Calculated properties

Bi2SbSe3 (P3m1), +2% biaxial strain in the (0001) plane by LDA → volume 28 Å³ per atom